AuAgBi4 (P4/mmm) by DFT-HSE06 (remark: doubtful: the k-mesh, or the interpolation on it, may be too coarse) -> density of states within about 0.2 eV of the Fermi level 0.366 states/eV per atom